## (100)-oriented IrF4 surface in #43, 7.0 Å thin film
DFT (PBEsol) results
surface energy: 0.6 J/m^2

## Al in #139
SCAN results
mean density of states in a window of roughly ±0.4 eV centred on E_F: 0.387 states/eV per atom

## ZnYInGeN4 in #5
PET-MAD-S 1.6 (machine-learned potential) results
V/N: 14 Å³ per atom

## Ta2RuPt in I4/mmm
MS0 results
mean density of states in a window of roughly ±0.2 eV centred on E_F: 0.645 states/eV per atom
mean carrier speed at the Fermi energy: 5.841 10⁵ m/s

## Mg2TeSe in P4/mmm
MS1 results
V/N: 24 Å³ per atom

## MgLaSn in #194, neutral Sn on the Mg site (Sn_Mg), 36 atoms per supercell
DFT (PBEsol) results
average outward displacement of the defect's nearest neighbors: 0.085 Å
largest host-atom relaxation distance: 0.352 Å

## BeZn2SeTe2 in #156
DFT (PBEsol) results
Debye temperature from elastic constants: 267.4 K

## (100)-oriented Cu2ZnAl2 surface in #59, 4.1 Å thin film
HISS results
remark: doubtful
mean density of states in a window of roughly ±0.2 eV centred on E_F: 0.342 states/eV per atom

## LaAg2Zn in #166, neutral Zn on the La site (Zn_La), vs. pure elements, 32 atoms/cell
vdW-DF-cx results
remark: doubtful: it includes the strain energy of another functional's geometry
defect formation energy: 2.3 eV

## β-Sn3N4
TASK results
electron band mass: 0.15 m₀

## (110)-oriented Ga2AlN3 surface in #20, 12.7 Å thin film
DFT (PBEsol) results
electron affinity χ: 5.6 eV

## Zr2CrZn in P4/mmm, Ti substituting for Cr, 1 in 8
DFT (PBEsol) results
mean density of states in a window of roughly ±0.4 eV centred on E_F: 1.104 states/eV per atom
spin polarisation near the Fermi level: -7.86 %
net spin magnetic moment per cell: 1.49 Bohr magnetons
maximum spin magnetic moment on a single atom: 0.392 Bohr magnetons